## palladium gallium sulfide (Pd8Ga2S) (C2/m)
r2SCAN results
CIE L*: 77
CIELAB red-green coordinate a*: 0.00
yellowness (b*): 3
C* value in CIELAB color space: 3

## Ru2HfIn (P4/mmm)
r2SCAN results
CIE L*: 73
CIELAB red-green coordinate a*: 0.00
yellowness (b*): -1
C* value in CIELAB color space: 1

## calcium titanium iridium silicide (CaTiIr2Si) (I-4m2)
r2SCAN results
CIE L*: 71
CIELAB red-green coordinate a*: -2
yellowness (b*): -7
C* value in CIELAB color space: 7

## SrZnGa2Al (I-4m2)
r2SCAN results
CIE L*: 80
CIELAB red-green coordinate a*: -6
yellowness (b*): 1
C* value in CIELAB color space: 6

## Sr2PtAu3Ga4 intermetallic (P-4m2)
r2SCAN results
CIE L*: 87
CIELAB red-green coordinate a*: -2
yellowness (b*): 6
C* value in CIELAB color space: 7

## La4SnBiSe2 (P2/m)
r²SCAN+rVV10 results
CIE L*: 65
CIELAB red-green coordinate a*: -3
yellowness (b*): 1
C* value in CIELAB color space: 3

## SrMg3Cu2 (P6/mmm)
r2SCAN results
CIE L*: 91
CIELAB red-green coordinate a*: -3
yellowness (b*): 6
C* value in CIELAB color space: 6

## ScRhCuZn intermetallic (F-43m)
r2SCAN results
CIE L*: 72
CIELAB red-green coordinate a*: 5
yellowness (b*): 0.00
C* value in CIELAB color space: 5

## La2PtAu3Sn4 intermetallic (P-4m2)
r2SCAN results
CIE L*: 79
CIELAB red-green coordinate a*: 0.00
yellowness (b*): 4
C* value in CIELAB color space: 4

## tin tantalum sulfide (SnTa3S8) (P63mc)
r2SCAN results
CIE L*: 63
CIELAB red-green coordinate a*: 3
yellowness (b*): -7
C* value in CIELAB color space: 8

## V2MnB2 (Immm)
r2SCAN results
CIE L*: 77
CIELAB red-green coordinate a*: 4
yellowness (b*): 1
C* value in CIELAB color space: 4

## tantalum niobium germanide (TaNbGe) (Fmmm)
r2SCAN results
CIE L*: 79
CIELAB red-green coordinate a*: 0.00
yellowness (b*): 2
C* value in CIELAB color space: 2